Computed values

vanadium-for-molybdenum substitution paired with an adjacent hydrogen adatom in free-standing 2H-phase monolayer MoS$_2$ by HSE06 hybrid DFT -> stable defect charge q (E$_F$ = midgap) 0.00 e, most positive stable charge state 0.00 e, minimum stable charge state -1 e
Co_S in free-standing monolayer 2H-WS$_2$ by HSE06 hybrid DFT -> stable defect charge q (E$_F$ = midgap) 0.00 e, most positive stable charge state 1 e, minimum stable charge state -1 e